Calculated properties

r2SCAN on r2SCAN+rVV10 geometries predicts that a C atom (bonded to 3 H and Ga; C-Ga 2.01 Å; one of 2 alike) of intact adsorbed GaMe3 on pristine GaAs (110) facet (adsorbed at an areal density of 0.74/nm²) (remark: at best metastable, as a reacted form is lower) has a ground-state partial charge on C from Bader analysis of -0.42 e, a final-state partial charge on C from Bader analysis, including the charge of the core hole of -1.25 e and a change in adsorbate Bader electron population from the ground state to the core-hole state (overestimates electron transfer) of 0.23.
r2SCAN ΔSCF on r2SCAN+rVV10 geometries gives an Al atom (in C5H12AlO; bonded to O and 2 C, and to 2 Ta of the surface) of reacted AlMe2(OiPr) (split into C5H12AlO (on Ta) and H (on Ta)) on pristine tantalum (110) substrate (adsorbed at an areal density of 0.81/nm²) (remark: not checked against measurements; other products may be lower) a core-level Al 2p3/2 binding-energy shift (relative to Al bonded to O and 2 C in gaseous AlMe2(OiPr), after adding the adsorbate-free surface's work function) of -1.69 eV, an initial-state part of the Al 2p3/2 shift (relative to Al bonded to O and 2 C in gaseous AlMe2(OiPr), after adding the adsorbate-free surface's work function) of 1.34 eV and a final-state (screening) part of the Al 2p3/2 shift (relative to Al bonded to O and 2 C in gaseous AlMe2(OiPr), after adding the adsorbate-free surface's work function) of -3.03 eV.
ωB97M-V//r2SCAN+rVV10 with a CCSD(T) cluster correction predicts that the etch step (*Si)2(*SiH)SiF + HF(g) + H2O(g) → (*Si)2SiF2 + *SiH2 + H2O(g) (HF breaking the Si-Si dimer bond, with H2O as the proton's relay) on silicon (100)-(2×1) with a single hydrogen on each dimer atom (1.18 nm² slab cell) (remark: not checked against measurements) has a coadsorption energy of the two molecules before reaction (negative = bound) of -0.81 eV.
HSE06 hybrid DFT predicts that the complex formed by a Si-for-Al substitution and a Be-for-Al substitution in w-AlN (most stable geometry for each charge state) (remark: not checked against measurements) has a relaxation volume for q = +1, EF at the VBM of -4.9 Å³, a relaxation volume for q = +1, EF at the CBM of 2.0 Å³, a gradient of formation energy against tensile biaxial strain, (001) plane, charge +1, p-type limit (EF at VBM) of 245 meV/% and a formation energy strain slope, uniaxial tension ∥ [100], q = +1, EF − E_VBM = 0 of 87 meV/%.
TASK on r2SCAN geometries gives Mo_Ga-doped α-Ga2O3 (R-3c) at 3.12% Ga-site occupancy (1.3×10^21 cm^-3) (periodically repeated neutral dopants, lattice constants fixed at the undoped r2SCAN values, no SOC) (remark: not checked against measurements) a calculated centroid of the majority-spin Mo d-derived in-gap level, measured from the valence band maximum of 2.99 eV, a calculated low-energy edge of the majority-spin molybdenum d level in the forbidden gap, referenced to the valence band top of 2.95 eV, a calculated upper band edge of the in-gap Mo d level (majority spin) above the VB edge of 3.06 eV, a filling of the majority-spin molybdenum d level in the gap of 100 % and a Mo weight of the majority-spin Mo d level in the band gap of 79 %.
r2SCAN meta-GGA gives an O atom (bonded to 2 Ga and 1 Zn; 3.11 Å from the defect) at an O vacancy with one H 3.7 Å away (charge -1; as H on metal; the missing O was bonded to 2 Ga and 1 Zn; the metals nearest to the vacant site are Zn at 1.4 Å, In at 1.9 Å, Zn at 2.3 Å, Ga at 3.0 Å and Zn at 3.3 Å) in amorphous 1:1:2 indium-gallium-zinc oxide (remark: such values missed their lab check; a learned potential made the glass; metals trap two of the electrons, and in HSE06 such forms are almost never as stable as charge +1) an electric quadrupole coupling constant C_Q of the O-17 nucleus of 5.67 MHz and an asymmetry ηQ of the quadrupole coupling tensor of 0.16.
DD-PBE0 on HSE06 geometries predicts that the complex formed by a S-for-O substitution and a Mg-for-Si substitution in low quartz (SiO2) (charge +1, spin 1/2, about C1 symmetry, nucleus: O with 1 Si at 1.59 Å and 1 Mg at 1.86 Å, 2.53 Å from the atom with the most spin) (remark: this charge is never the stable one) has a ¹⁷O A_iso of -50.5 MHz, an anisotropic ¹⁷O hyperfine coupling constant b (A∥ = a + 2b) of -17.3 MHz, a ¹⁷O quadrupole coupling constant of 2.41 MHz and a Voronoi spin population of the atom of 0.102 electrons.
rev-vdW-DF2 predicts that an ordered monolayer of the alcohol C18H38O (R-OH → RO* + H*, R = octadecyl, H* on a surface anion) on bare tetragonal SrTiO3(001), SrO-ended (remark: this kind of calculation missed its lab check) has a packing density with the lower energy per molecule (3.3 vs. 4.95) of 3.30 molecules/nm².
spin-polarized r2SCAN+rVV10 on geometries relaxed without spin predicts that a shorted capacitor of polar (Pca21) HfO2 (001) between Ti-ended TiC(111) electrodes (8 cation planes thick, rock-salt TiC strained to fit the film, abrupt single-domain model, polarization counted from cubic fluorite) (remark: the same calculation in r2SCAN+rVV10 missed its lab check; includes any change in the interface's bonding) has a switching-induced shift of the electron injection barrier (P away from minus toward the electrode) of 0.58 eV.
HSE06 hybrid DFT predicts that a normal Si–N bond at the polar-face nitrided SiO2/4H-SiC interfaces (0.3 Å into the amorphous SiO2 from interface 1, the Si face, (0001), of 4H-SiC against nitrided SiO2, total charge 0, reaction: Si-N + HF → Si-F + H-N) (remark: one path at one site in one model; an end point may not be fully relaxed; the path dips below its start; not checked against measurements) has a formation energy of the initial state from the neutral site and gas-phase HF of 0.64 eV.
LAK on r2SCAN geometries predicts that a Ga atom (bonded to 4 O; 3.63 Å from the defect) at an O vacancy (charge 0; the missing O was bonded to 2 Ga; nearest metals Ga at 1.6 Å, Ga at 1.7 Å, Ga at 2.6 Å, In at 3.3 Å and In at 3.5 Å) in indium gallium oxide (amorphous, 1 In per 2 Ga) (remark: such values missed their lab check; a learned potential made the glass) has a ⁷¹Ga NMR quadrupolar coupling parameter C_Q of 20.6 MHz.
r2SCAN meta-GGA predicts that a freestanding (100) thin film (t = 0.89 nm) of TaC (#225) (4-layer slab) (remark: not checked against measurements) has a formation energy per atom relative to the parent bulk crystal at 0 K of 0.255 eV per atom and an excess energy per unit nominal surface area at 0 K of 1.64 J/m^2.
RPBE predicts that an As dangling bond (backed by two Ga) near the interface of Al2O3 on As-terminated GaAs(001) (0.7 Å into the GaAs from interface 1, the upper As-terminated (001) face of GaAs against Al2O3, total charge 0, reaction: among the atoms of As• + HCl, a step that breaks Cl-H and forms As-H and Al-Cl) (remark: one path at one site in one model; not checked against measurements) has an EIS relative to neutral DB + HCl(g) of 1.37 eV.
PBEsol on HSE06 geometries predicts that a Si dangling bond (backed by two Si and one Ge, a centre of the Pb family) (charge -1; 0.7 Å into the Si0.5Ge0.5 from the interface; nearest its centre are Si at 0.0 Å, Si at 2.3 Å and Si at 2.3 Å) in a stack of SiO2 on Si0.5Ge0.5(001) strained to Si (remark: atoms' shifts narrowly missed their lab check; one small model of the interface; the alloy is an ordered stand-in) has a defect-induced initial-state Si 2p CLS of a single atom at 0.0 Å from the centre of the defect of -0.97 eV, an initial-state Si 2p BE shift due to the defect for the atom with the lower of 2 distinct values 2.3 Å from its center of -0.56 eV, a defect-induced initial-state Si 2p binding-energy shift for one atom 2.3 Å from the defect center (higher-valued of 2 site types at that distance) of -0.47 eV, a defect-induced initial-state Ge 2p CLS of a single atom at 2.4 Å from the centre of the defect of -0.47 eV, a defect-induced initial-state O 1s CLS of a single atom at 3.1 Å from the centre of the defect of -0.51 eV and an initial-state O 1s BE shift due to the defect for the atom with the lower of 2 distinct values 3.5 Å from its center of -0.50 eV.
HSE06 hybrid DFT predicts that the complex formed by a vacant O site and a W-for-Hf substitution in m-HfO2 (charge 0, spin 1, on the O site with 4 Hf at a mean 2.20 Å, about C1 symmetry, nucleus: Hf with 6 O at 2.06 to 2.19 Å, 3.32 Å from the atom with the most spin) has a Voronoi spin population of the atom of -0.009 electrons, a s-orbital spin population in the atom's PAW sphere of -0.001 electrons, a p contribution to the site's PAW-sphere spin magnetisation of -0.001 electrons and an atomic d spin population ρd (PAW sphere) of 0.003 electrons.
r2SCAN ΔSCF on r2SCAN+rVV10 geometries gives a surface O atom (bonded to 3 Zr, and to B of the adsorbate; 1.0 Å below the adsorbate-free surface's top heavy atom) beside the adsorbed product of the step O-H* + BCl3 → O-BCl2* + HCl on hydroxylated monoclinic ZrO2(-111) surface (4.5 bridging OH/nm²) (adsorbed at an areal density of 0.75/nm²) (remark: its lab check passed, but had no case like this; the product may have lower forms) an O 1s core ionization energy (relative to the vacuum level of the surface with no adsorbate, calibrated using one experimental peak) of 535.62 eV, an O 1s CLS relative to the substrate component of 0.96 eV, an O 1s CLS in the initial-state approximation, relative to the substrate peak of 0.39 eV and an O 1s XPS shift due to final-state effects, measured from the substrate's own peak of 0.57 eV.
transition-state theory with Eckart tunneling on ωB97M-V//ωB97X-D3(BJ) predicts that the gas-phase protolysis MoCp2Cl2 + N2H4 → Mo(NH2NH)CpCl2 + CpH (remark: this method missed its lab check on rates; needs a change of spin, so may be far slower; a far lower saddle may exist) has a log10 of the fraction of collisions that react via the triplet pathway at 100 °C in the high-pressure limit of -18.9, a log10 of the fraction of collisions that react via the triplet pathway at 200 °C in the high-pressure limit of -16.0, a log10 of the fraction of collisions that react via the triplet pathway at 300 °C in the high-pressure limit of -14.1 and a log10 of the fraction of collisions that react via the triplet pathway at 400 °C in the high-pressure limit of -12.8.
ωB97M-V/SMD//B3LYP-D4 predicts that the first transition state in the aqueous cleavage of the Zn-O bond of Zn(OH)(H2O)2-OZn(OH)(H2O)2 (a cluster model of an oxide of In, Ga, Zn or Sn, such as IGZO or ITO) by H2SO4 (3 further explicit waters, etchant at 1 mol/L, its parts already together, a path on which the metal first binds the new group; at this point: Zn-O forms) has a Wiberg bond index (WBI) for the incipient Zn–O bond of 0.04.
HSE06 hybrid DFT predicts that the complex formed by a Hf-for-Si substitution and a Hf-for-Si substitution in beta-Si3N4 (#176) (most stable geometry for each charge state) (remark: the supercell may bias an open shell's anisotropy; not checked against measurements) has a change in defect formation energy at -1.5% volumetric strain under hydrostatic deformation, charge state -1, Fermi level at the VBM of 611 meV, a change in defect formation energy at +1.5% volumetric strain under hydrostatic deformation, charge state -1, Fermi level at the VBM of -603 meV, a formation energy at -2% (001) biaxial strain relative to the unstrained crystal, charge state -1, Fermi level at the valence band maximum of 890 meV, a formation energy at +2% (001) biaxial strain relative to the unstrained crystal, charge state -1, Fermi level at the valence band maximum of -969 meV, a change in defect formation energy at -1% strain under uniaxial stress along [100] for charge state -1, most favorable orientation, Fermi level at the VBM of 48 meV and a change in defect formation energy at +1% strain under uniaxial stress along [100] for charge state -1, most favorable orientation, Fermi level at the VBM of -183 meV.
r2SCAN meta-GGA predicts that the complex formed by a H interstitial and a Mo-for-W substitution in 2H-WSe2 (2H polytype, at the measured lattice, charge +1, Cs symmetry, further mode above the host's phonon bands: the only one, largest on a Mo with 6 Se as neighbours) has a harmonic frequency of 329 cm-1.
r2SCAN+rVV10 gives diamond(100)-(2×1), with one H on each dimer atom, after adsorbing 4.0 HF per nm² (1.01 nm² cell) (remark: a rebuilt layer, which a real surface needn't reach) a number of back bonds broken in the simulation cell of 1.
DD-RSH-CAM gives an Y-for-Ga substitution in luzonite Ga0.75Al0.25As (alloy with an ordered atomic arrangement) an only stable charge state q of 0.00 e.
RPBE//rev-vdW-DF2 gives the reaction Ir(C2H4)2(Cp)* → Ir(cyclo[CCHCHCHCH])(C2H4)2* + H* on Ir(111) precovered with 1.9 (Cp) per nm² (1.61 nm² cell) (remark: the layer has a lower arrangement that the search missed; the barrier may be too high, as the path starts above the reactants' lowest state; any barrier to entering the layer is left out) an apparent activation energy relative to the gas-phase reactant of 1.15 eV.
DFT-LDA gives a CuInP2S6-type monolayer of CuGaP2S6 in its polar form (the polar form is taken with its dipole pointing up, in an applied vertical field D/ε0, positive upward, atoms held fixed, steps are vacuum above minus below, without the applied field's own drop) (remark: not checked against measurements) an electrostatic potential step at D/ε0 = 2 V/nm of 1457.4 mV.